Compound & Functional & TS entropy for step 1 of 2 at 298 K and 1 bar relative to the separated reactants, triplet path [J/(mol K)] & ZPVE correction to ΔH‡ (triplet path, step 1 of 2, separated-reactant reference) [kJ mol⁻¹] \\
\hline
gas-phase ligand exchange MoCp2Cl2 + AlCl3 → MoCpCl3 + AlCpCl2 & ωB97X-D3(BJ) & -167.9 & -5.1 \\